DFT results

Compound & Symmetry & Theory & Remark & Result \\
\hline
NiCu & P-6m2, No. 187 & optB88-vdW & - & average Fermi velocity 3.657 10⁵ m/s \\
moncheite (PtTe$_{2}$) & - & revPBE & doubtful & average Fermi velocity 5.335 10⁵ m/s \\
ThS & Fm-3m, No. 225 & r²SCAN & doubtful & average Fermi velocity 5.333 10⁵ m/s \\
BaSi & Cmcm & r2SCAN+D3(BJ) & doubtful & average Fermi velocity 2.762 10⁵ m/s \\
full-Heusler VCo$_{2}$Si & - & GGA-PBE & - & average Fermi velocity 1.900 10⁵ m/s; largest local spin magnetic moment μ$_{spin}$ 1.096 Bohr magnetons \\
Zr2Au & I4/mmm & LDA & - & average Fermi velocity 4.189 10⁵ m/s \\
InAlNSb & R3m, No. 160 & LDA & doubtful & average Fermi velocity 4.588 10⁵ m/s \\
ZrSi & P6$_{3}$/mmc, No. 194 & GGA-PBE & - & average Fermi velocity 4.049 10⁵ m/s \\
In$_{2}$NAs & R3m, No. 160 & r²SCAN & doubtful & average Fermi velocity 4.025 10⁵ m/s \\
InGaNSb & R3m, No. 160 & PBEsol+D3(BJ) & doubtful & average Fermi velocity 4.089 10⁵ m/s \\
HfN & P6$_{3}$/mmc, No. 194 & GGA-PBE & doubtful & average Fermi velocity 5.030 10⁵ m/s \\
RuAl$_{2}$ & P-3m1, No. 164 & GGA-PBE & doubtful & average Fermi velocity 5.009 10⁵ m/s \\
GaSe & P6$_{3}$/mmc, No. 194 & LDA & doubtful & average Fermi velocity 6.901 10⁵ m/s \\
AgAl & R-3m, No. 166 & r²SCAN & doubtful & average Fermi velocity 9.029 10⁵ m/s \\
TiS$_{2}$ & P-3m1, No. 164 & LDA & - & average Fermi velocity 3.554 10⁵ m/s \\
hcp Y & P6$_{3}$/mmc, No. 194 & LDA & doubtful & average Fermi velocity 2.681 10⁵ m/s \\